Computed values

At the r2SCAN+rVV10 level, a free-standing (-111) film of 5 cation layers cut from monoclinic (P21/c) Hf0.5Zr0.5O2 (Hf and Zr in alternate planes, in-plane lattice relaxed, with areas as cut, bare) (remark: not checked against measurements) shows a layer-resolved ECoN averaged over both slab faces, cation layer 1 from the surface of 5.9, a layer-resolved ECoN averaged over both slab faces, cation layer 2 from the surface of 6.8 and a layer-resolved ECoN averaged over both slab faces, cation layer 3 from the surface of 6.8.
According to r2SCAN+rVV10, an unsupported (112) thin film of I41/amd anatase TiO2 with a thickness of 6 metal-atom layers (with 1 × (O added as a peroxide) on each face per 29 Å² cell) (remark: not checked against measurements) has a layer-resolved ECoN averaged over both slab faces, cation layer 1 from the surface of 5.1, a layer-resolved ECoN averaged over both slab faces, cation layer 2 from the surface of 5.9 and a layer-resolved ECoN averaged over both slab faces, cation layer 3 from the surface of 5.9.
At the r2SCAN+rVV10 level, an m-HfO2 (111) slab in vacuum (P21/c, 2 cation layers) (with 4 × (O replaced by 2 F) on each face per 49 Å² cell) (remark: not checked against measurements; it may have no barrier to the lower form; only metastable) shows a layer-resolved ECoN averaged over both slab faces, cation layer 1 from the surface of 6.3.
At the r2SCAN+rVV10 level, a free-standing (110) film of 6 cation layers cut from rutile (P42/mnm) GeO2 (bare) (remark: not checked against measurements) shows a layer-resolved ECoN averaged over both slab faces, cation layer 1 from the surface of 5.3, a layer-resolved ECoN averaged over both slab faces, cation layer 2 from the surface of 6.0 and a layer-resolved ECoN averaged over both slab faces, cation layer 3 from the surface of 6.0.
At the r2SCAN+rVV10 level, a freestanding ZrO2 membrane with (010) faces and 8 cation layers, derived from the polar oIII polymorph (Pca2_1) (polar axis c, with 2 H2O taken up on each face per 27 Å² cell) (remark: not checked against measurements) shows a layer-resolved ECoN averaged over both slab faces, cation layer 1 from the surface of 6.7, a layer-resolved ECoN averaged over both slab faces, cation layer 2 from the surface of 6.8, a layer-resolved ECoN averaged over both slab faces, cation layer 3 from the surface of 6.8 and a layer-resolved ECoN averaged over both slab faces, cation layer 4 from the surface of 6.8.
According to r2SCAN+rVV10, a free-standing (010) film of 10 cation layers cut from β (C2/m) Ga2O3 (indexed on a 12.2 × 3.0 × 5.8 Å cell, bare) (remark: not checked against measurements) has a layer-resolved ECoN averaged over both slab faces, cation layer 1 from the surface of 4.3, a layer-resolved ECoN averaged over both slab faces, cation layer 2 from the surface of 4.5, a layer-resolved ECoN averaged over both slab faces, cation layer 3 from the surface of 4.8, a layer-resolved ECoN averaged over both slab faces, cation layer 4 from the surface of 4.9 and a layer-resolved ECoN averaged over both slab faces, cation layer 5 from the surface of 4.9.
According to r2SCAN+rVV10, a free-standing (100) film of 8 cation layers cut from body-centred tetragonal (P42/mnm) AlN (indexed on a 5.3 × 5.3 × 3.1 Å cell, bare) (remark: not checked against measurements) has a layer-resolved ECoN averaged over both slab faces, cation layer 1 from the surface of 3.4, a layer-resolved ECoN averaged over both slab faces, cation layer 2 from the surface of 3.9, a layer-resolved ECoN averaged over both slab faces, cation layer 3 from the surface of 4.0 and a layer-resolved ECoN averaged over both slab faces, cation layer 4 from the surface of 4.0.
At the r2SCAN+rVV10 level, a free-standing α-PbO2-type (Pbcn) SnO2(110) slab with 3 cation layers (indexed on a 4.7 × 5.7 × 5.2 Å cell, bare) (remark: not checked against measurements) shows a layer-resolved ECoN averaged over both slab faces, cation layer 1 from the surface of 5.4 and a layer-resolved ECoN averaged over both slab faces, cation layer 2 from the surface of 6.0.